First-principles data

clean Ru(0001), surface Ru atom (bonded to 9 Ru, and to N of the adsorbate; 0.1 Å above the adsorbate-free surface's top heavy atom) beside reacted SiH2(NEt2)2 (split into C8H20N2Si (on Ru) and 2 × H (on Ru)), surface concentration Γ = 0.63 nm⁻²
functional: r2SCAN+rVV10
remark: other products may be lower
shortest Ru–Ru bond length: 2.61 Å
largest bond length d(Ru–Ru): 2.76 Å
length of the Ru-N bond to the adsorbed species: 2.30 Å